Calculated properties

Calculations on BiZnF6 (P-31c) with r²SCAN yield a V/N of 14.5 Å³/atom.
Calculations on a statistically disordered mixed crystal of AgIn$_{x}$Al$_{1-x}$O$_{2}$ (x = 0.733) (R-3m) with r²SCAN yield a V/N of 13.7 Å³/atom.
With r²SCAN, we obtain for a random alloy of Fe1.5Pd0.5MnAl (I4mm) a V/N of 13.2 Å³/atom.
With r²SCAN, we obtain for a random alloy of Ba0.1Ca0.9WO4 (I41/a) a V/N of 13.4 Å³/atom.
Calculations on a statistically disordered mixed crystal of Hf$_{x}$Cr$_{1-x}$N (x = 0.5) (Fm-3m) with r²SCAN yield a V/N of 10.5 Å³/atom.
Calculations on a random alloy of Mo0.923Si0.077S2 (R3m) with r²SCAN+rVV10 yield a V/N of 18.2 Å³/atom.
Calculations on a statistically disordered mixed crystal of Sn$_{x}$Si$_{1-x}$Se$_{2}$ (x = 0.758) (P-3m1) with r²SCAN+rVV10 yield a V/N of 25.3 Å³/atom.
Calculations on Nb$_{5}$Se$_{2}$ (I4/mmm) with r²SCAN+rVV10 yield a V/N of 18.9 Å³/atom.
Calculations on Nb$_{2}$B$_{3}$ (Cmcm) with r²SCAN yield a V/N of 10.1 Å³/atom.
Calculations on a statistically disordered mixed crystal of Al$_{3.5}$Bi$_{0.5}$C$_{3}$ (R-3m) with r²SCAN (remark: The cell didn't keep the structure that is given, since its atoms moved up to 0.9 Å from their sites, so its values are those of a distorted form) yield a V/N of 12.9 Å³/atom.
Calculations on Li$_{2}$CeMnCl$_{8}$ (P2/m) with r²SCAN+U+rVV10 yield a V/N of 23.8 Å³/atom.
Calculations on CrCl$_{2}$F (Immm) with r²SCAN+U+rVV10 yield a V/N of 18.8 Å³/atom.
Calculations on CaCu$_{2}$O$_{4}$ (I4$_{1}$/a) with r²SCAN yield a V/N of 10.9 Å³/atom.
Calculations on Zn2NiO4 (Imma) with r²SCAN+U yield a V/N of 10.1 Å³/atom.
Calculations on NiPdP (P-62m) with r²SCAN yield a V/N of 12.5 Å³/atom.
With r²SCAN, we obtain for a statistically disordered mixed crystal of LaPd$_{2}$Ga$_{0.5}$Sb$_{1.5}$ (P4/nmm) a V/N of 22.1 Å³/atom.